Simulation summary

| Crystal | Case | Functional | Remark | Result |
|---|---|---|---|---|
| the aqueous oxidation of the Ge-Ge bond of GeH2F-GeH3 (a cluster model of germanium) by H2O2 | 3 further explicit waters, etchant at 1 mol/L, an alternative to the lowest path found, one-step oxidation | ωB97M-V/C-PCM//B3LYP-D4 | this method missed its lab check; ωB97M-V's barriers for Ge and SiGe are far above those from measured etch rates | Gibbs free energy of activation ΔG‡ at 25 °C for the greatest climb from the reactants or any previously reached minimum 138.1 kJ mol⁻¹ |
| gas-phase dissociative ionization e⁻ + SnEtCl3 → SnEtCl2⁺ + Cl + 2 e⁻ | - | B2GP-PLYP-D3(BJ)//ωB97X-D3(BJ) | not checked against measurements | thermochemical threshold E$_{th}$(0 K) 11.34 eV |
| bare Ru(0001) | reaction MoO2Cl2 → MoOCl2* + O* at a full inhibitor layer of trimethoxy(propyl)silane (bound by Si(nPr)(OMe)3 → SiC6H15O3* + ½ H2; 1.9 per nm²), 1.57 nm² cell | r²SCAN+rVV10 | not checked against measurements; the inhibitors move aside, over an unknown barrier; the top may be a constrained point on the way into the layer | energy of the transition state with respect to the separated reactants -1.29 eV; ΔE‡ shift of the TS level by the inhibitor (inhibited − uninhibited, best site on each) 1.78 eV |
| aqueous cleavage of the Si-Si bond of Si(AsH2)(SiH3)(OH)-SiH3 (a cluster model of silicon with arsenic) by F⁻ | 3 further explicit waters, etchant at 1 mol/L, an alternative to the lowest path found, associative path | LC-ωPBE-D3(BJ)/SMD//B3LYP-D4 | this method missed its lab check | Gibbs free energy of activation ΔG‡ at 25 °C for the greatest climb from the reactants or any previously reached minimum 92.3 kJ mol⁻¹ |
| electron ionization of gaseous PCl$_{2}$(NCO) with neutral loss of PCl$_{2}$ to leave NCO⁺ and 2 free electrons | - | PBE0-D3(BJ)//ωB97X-D3(BJ) | not checked against measurements | thermochemical threshold E$_{th}$(0 K) 15.25 eV |
| methylated amorphous SiO2 (a model of SiOCH), with 2.8 Si-CH3 and 1.4 OH per nm² | SiHCl3 adsorbed, 1.45 nm² cell | transition-state theory on rev-vdW-DF2//r²SCAN+rVV10 | not checked against measurements; one patch of a glass that a learned potential made; the slab may have a lower form | activation energy for molecular desorption from the Arrhenius equation at 250 °C 0.35 eV; log10[k$_{des}$,mol (s⁻¹)] at 150 °C 11.7; log10[k$_{des}$,mol (s⁻¹)] at 250 °C 12.6; log10[k$_{des}$,mol (s⁻¹)] at 350 °C 13.1 |
| the gas-phase dissociative electron attachment e⁻ + TiOF → TiO⁻ + F | - | r²SCAN-D4//ωB97X-D3(BJ) | not checked against measurements; an electronic state is unsure | thermochemical threshold E$_{th}$(0 K) 4.90 eV |
| the gas-phase dissociative ionization e⁻ + Rh(iPr-amd)(CO)2 → Rh(CO)2⁺ + iPr-amd + 2 e⁻ | iPr-amd: N,N'-diisopropylacetamidinato | r²SCAN-D4//ωB97X-D3(BJ) | not checked against measurements; a ground state's spin is unsure | thermochemical threshold E$_{th}$(0 K) 11.97 eV |
| unsupported 6-cation-layer HfO$_{2}$ (110) slab cleaved from the tetragonal P42/nmc phase | indexed on a 3.6 × 3.6 × 5.2 Å cell, with 1 × (O added as a peroxide) on each face per 26 Å² cell | one-shot HSE06 on r²SCAN+rVV10 orbitals and geometries | not checked against measurements; it may have no barrier to the lower form; the bare film was held to its symmetry; only metastable | energy change on O$_{2}$ uptake by the bare film to form peroxide, per oxygen atom added (negative if favored) 0.046 eV; IE shift vs. bare film (from bulk E$_{v}$, avg. of both faces) -0.30 eV |
| gas-phase reaction RuCpEt(CO)2 + HF → RuEtF(CO)2 + CpH | - | ωB97M-V//PBE0-D3(BJ) | not checked against measurements; the saddle lies below the separated products; the barrier from the reactants' complex may be much higher | apparent enthalpy barrier of the single step at 298 K, relative to infinitely separated reactants 109.1 kJ mol⁻¹; apparent Gibbs free energy barrier of the single step at 298 K and 1 bar, relative to infinitely separated reactants 152 kJ mol⁻¹; apparent Gibbs free energy barrier of the single step at 500 K and 1 bar, relative to infinitely separated reactants 182 kJ mol⁻¹; apparent Gibbs free energy barrier of the single step at 700 K and 1 bar, relative to infinitely separated reactants 213 kJ mol⁻¹ |
| regular Al-O bonding site near the all-amorphous interface of Al$_{2}$O$_{3}$ on SiO$_{2}$ | 0.6 Å into the amorphous Al2O3 from interface 1, total charge 0, reaction: Al-O + H2O → Al-OH + H-O | HSE06 hybrid DFT | one path at one site in one model; the bonds that change differ from those named; an end point may not be fully relaxed; more than one step, with one saddle converged; the path dips below its end; not checked against measurements | reverse activation energy 0.30 eV |
| wurtzite Al0.67Sc0.33N with Mg on 8.33% of the cation sites and Hf on 8.33% of the cation sites | stress-free, one quasi-random Al24Sc16Hf4Mg4N48 cell | r²SCAN+rVV10 | - | mean Bader net atomic charge on aluminum 2.49 e; mean Bader net atomic charge on scandium 1.88 e; mean Bader net atomic charge on hafnium 2.33 e; mean Bader net atomic charge on magnesium 1.70 e; mean Bader net atomic charge on nitrogen -2.21 e |